| crystal | case | theory | Si-H WBO (bond to leaving group) | IAO charge on the central Si atom [e] | q$_{IAO}$(leaving H) [e] |
|---|---|---|---|---|---|
| second transition state in the aqueous cleavage of the Si-H bond of Si(SiH3)3-H (a cluster model of silicon) by F⁻ | 4 further explicit waters, etchant at 1 mol/L, associative path; at this point: Si-H breaks and H transfer | ωB97M-V/SMD//B3LYP-D4 | 0.08 | 0.48 | -0.17 |